1. Ti3AlC(001)/m-HfO2(001)/Ti3AlC(001) MIM structure, mean line of the regular C atoms inside the electrode in a stack: PBEsol on r2SCAN geometries (remark: one small model of the interface) standard deviation over atoms of the initial-state C 1s shift 0.04 eV